First-principles data

- Zn2InSbO6 [R3]: r2SCAN stiffness matrix element C15 -8.0 GPa
- Sr3TiTa2O9 [C2/m]: r2SCAN+U E_f -3.34 eV/atom
- MnNiAs6 [C2/m]: r2SCAN number of 3d electrons per manganese atom in filled states 5.7, mean energy of the filled manganese 3d states measured from the Fermi level -3.05 eV, number of 3d electrons per nickel atom in filled states 8.8, mean energy of the filled nickel 3d states measured from the Fermi level -2.90 eV, number of 4s electrons per arsenic atom in filled states 1.7, mean energy of the filled arsenic 4s states measured from the Fermi level -11.39 eV
- SrMgIn2Al [I-4m2]: r2SCAN nearest-neighbour In–In distance 2.84 Å, nearest-neighbour In–Al distance 2.85 Å, nearest-neighbour Mg–In distance 2.85 Å, nearest-neighbour Sr–In distance 3.55 Å